First-principles data

Within r²SCAN+rVV10, KLuGeS4 (P21) is found to have a volume per atom of 24 Å³ per atom.

C10H10Cl2N2S2Zn (C2/c) was studied in r²SCAN+rVV10, where its volume per atom equals 12 Å³ per atom.

Ba8P5Se (I-4) was studied in r²SCAN+rVV10, where its volume per atom equals 33 Å³ per atom.

Within r²SCAN+U, Mn2Ga4O9 (C2/c) is found to have a volume per atom of 10 Å³ per atom.

Ir2TaHf (P4/mmm) was studied in r²SCAN, where its volume per atom equals 17 Å³ per atom.

Nb14TaHf (Cmmm) was studied in r²SCAN, where its volume per atom equals 18 Å³ per atom.

Within r²SCAN, Cu2PdSnSe4 (I-42m) is found to have a volume per atom of 23 Å³ per atom.

RePO5 (C2/c) was studied in r²SCAN, where its volume per atom equals 15 Å³ per atom.

Within r²SCAN, Ir6NiCr5 (Immm) is found to have a volume per atom of 13 Å³ per atom.

Y3Sb2As (I4/mmm) was studied in r²SCAN+rVV10, where its volume per atom equals 28 Å³ per atom.

Sn2CaRb3Br9 (P-3m1) was studied in r²SCAN+rVV10, where its volume per atom equals 38 Å³ per atom.

NpH2Br6 (Pnnm) was studied in r²SCAN+rVV10, where its volume per atom equals 28 Å³ per atom.

NbSi (P212121) was studied in r²SCAN, where its volume per atom equals 16 Å³ per atom.

Sc5LaSb6 (C2/m) was studied in r²SCAN+rVV10, where its volume per atom equals 27 Å³ per atom.

Within r²SCAN+rVV10, K2SrHgCl6 (R3) is found to have a volume per atom of 30 Å³ per atom.

Within r²SCAN+rVV10, TiCu2Li2Te4 (C2/m) is found to have a volume per atom of 22 Å³ per atom.